First-principles data

r2SCAN+rVV10 run on InGaAs2 (001) [zincblende (100)]/CdGeAs2 (100) heterostructure, coincidence cell 4 (remark: not checked against measurements) finished: valence band offset of the film with respect to the substrate = -0.02 eV, conduction band offset of the film with respect to the substrate = 0.10 eV